First-principles data

crystal; system; theory; remark; quadrupole coupling C_Q of ²H [MHz]; field-gradient asymmetry η
a-InGaO (In:Ga = 1:2); "H atom (of a hydroxyl; nearest O at 1.003 and 1.59 Å; its O has Ga at 1.85 Å (which has 4 O), In at 2.20 Å (6 O)) at interstitial H (charge +1; as a hydroxyl; nearest metals Ga at 2.4 Å, Ga at 2.5 Å, In at 2.6 Å, Ga at 2.9 Å and In at 3.3 Å)"; LAK on r2SCAN geometries; "such values missed their lab check, which had only other elements; a learned potential made the glass; includes a lasting rearrangement of the glass"; 0.182; 0.11
InGaZnO4 in the amorphous phase; "H atom (neighbours Zn at 1.73 Å (which has 4 O), In at 1.77 Å (4 O); nearest O at 2.38 and 2.48 Å) at an O vacancy with one H 2.7 Å away (charge -1; as H on metal; the missing O was bonded to 1 In and 2 Zn; the metals nearest to the vacant site are Zn at 1.2 Å, Zn at 1.8 Å, In at 2.3 Å, Ga at 2.9 Å and Ga at 2.9 Å)"; HSE06 on r2SCAN geometries; "such values missed their lab check, which had only other elements; a learned potential made the glass; metals trap two of the electrons, and in HSE06 such forms are almost never as stable as charge +1"; 0.089; 0.04